Simulation summary

Within the Bethe-Salpeter equation (on r2SCAN's bands, from G0W0's gap), TiCs₂Ge₃O₉ [No. 188] (gap: G0W0) is found to have a calculated photon energy of the first bright exciton (counted from G0W0's gap) of 4.11 eV.
Within the Bethe-Salpeter equation (on r2SCAN's bands, from G0W0's gap), vacancy-ordered double perovskite K2TiCl6 [Fm-3m] (gap: G0W0) is found to have a calculated photon energy of the first bright exciton (counted from G0W0's gap) of 3.39 eV.
K₃V₅O₁₄ (potassium pentavanadate) [No. 157] (gap: G0W0) was studied in the Bethe-Salpeter equation (on r2SCAN's bands, from G0W0's gap), where its calculated photon energy of the first bright exciton (counted from G0W0's gap) equals 2.88 eV.
Within the Bethe-Salpeter equation (on r2SCAN's bands, from G0W0's gap), grossite (CA2) is found to have a calculated photon energy of the first bright exciton (counted from G0W0's gap) of 6.60 eV.
HBO2 [Cc] (gap: G0W0) was studied in the Bethe-Salpeter equation (on r2SCAN's bands, from G0W0's gap), where its calculated photon energy of the first bright exciton (counted from G0W0's gap) equals 10.12 eV.
Within the Bethe-Salpeter equation (on r2SCAN's bands, from G0W0's gap), Li₂₄P₈O₃₁ [No. 8] (gap: G0W0) is found to have a calculated photon energy of the first bright exciton (counted from G0W0's gap) of 6.33 eV.
Li₂GeSiO₄ [No. 8] (gap: G0W0) was studied in the Bethe-Salpeter equation (on r2SCAN's bands, from G0W0's gap), where its calculated photon energy of the first bright exciton (counted from G0W0's gap) equals 5.44 eV.
MgSO4 [Cmcm] (gap: G0W0) was studied in the Bethe-Salpeter equation (on r2SCAN's bands, from G0W0's gap), where its calculated photon energy of the first bright exciton (counted from G0W0's gap) equals 9.77 eV.